{"formula": "transition state of the gas-phase oxygen transfer Ir(EtCp)(CO) + N2O → IrO(EtCp)(CO) + N2", "case": "singlet path, step 2 of 2", "xc": "ωB97X-D3(BJ)", "d(N–O) for the bond broken by the reaction [angstrom]": 1.63, "Mayer bond order of the N–O bond broken in the reaction": 0.52, "Ir-O internuclear distance for the bond formed in going from reactants to products [angstrom]": 2.04, "Ir-O Mayer bond order (bond formed by the reaction)": 0.87}